First-principles data

r2SCAN meta-GGA predicts that Au at the Cu position (Au_Cu) in Nb5Cu4Si4 (niobium copper silicide) (I4/m) (12.5% Au) has a DOS near E_F (about ±0.4 eV) of 0.328 states/eV per atom.
mBEEF predicts that Ba8Sr6Ir (R-3) has a DOS near E_F (about ±0.4 eV) of 1.180 states/eV per atom.
GGA-PBEsol gives Ti2Fe3Ge2 (titanium iron germanide) (R3m) a DOS near E_F (about ±0.4 eV) of 0.885 states/eV per atom, a spin polarization near the Fermi level of -46.70 % and a largest local spin magnetic moment μ_spin of 1.091 μB.
rev-vdW-DF2 predicts that a neutral N interstitial in Y8Ge3SbTe4 (R-3m) (32-atom cell) has a DOS near E_F (about ±0.4 eV) of 0.200 states/eV per atom.
WC predicts that Ta3Sn intermetallic (Pm-3n) has a DOS near E_F (about ±0.4 eV) of 1.034 states/eV per atom.
rSCAN gives rutile vanadium(IV) oxide (P4_2/mnm) a DOS near E_F (about ±0.4 eV) of 0.471 states/eV per atom, a spin polarization near the Fermi level of 99.48 % and a largest local spin magnetic moment μ_spin of 1.116 μB.
vdW-DF3-opt1 gives a neutral In vacancy (V_In) (site 1 of 2) in Sr9In3O2 (strontium indium oxide) (P-3m1) (28-atom cell) a DOS near E_F (about ±0.4 eV) of 0.739 states/eV per atom.
r²SCAN+rVV10 predicts that Cr substituting for V in B2 VRu (Pm-3m) (1 in 16) (remark: doubtful: the cells may be in different spin or electronic states, so their differences needn't come from the stated change) has a DOS near E_F (about ±0.4 eV) of 0.960 states/eV per atom, a spin polarization near the Fermi level of 54.85 % and a net spin magnetic moment per cell of 14.11 μB.
HSE06 hybrid DFT gives Rh8Al intermetallic (I4/mmm) a DOS near E_F (about ±0.4 eV) of 1.034 states/eV per atom.
GGA-PBEsol predicts that Fe at the Co position (Fe_Co) in Nb3Mo3CoAl intermetallic (R3) (1 in 4) has a DOS near E_F (about ±0.4 eV) of 1.026 states/eV per atom, a spin polarization near the Fermi level of 5.32 %, a net spin magnetic moment per cell of 6.479 μB and a largest local spin magnetic moment μ_spin of 1.523 μB.
r²SCAN+SOC predicts that La2PdCu3Ge4 (lanthanum palladium copper germanide) (P-4m2) has a DOS near E_F (about ±0.4 eV) of 0.406 states/eV per atom.
HSE06 hybrid DFT gives Cd at the Cu position (Cd_Cu) in PtNiCuAl3 intermetallic (P3m1) (1 in 6) a DOS near E_F (about ±0.4 eV) of 0.215 states/eV per atom.